* O4 Tl3 V1 [Imm2, no. 44]: r²SCAN+rVV10 formation energy -1.70 eV per atom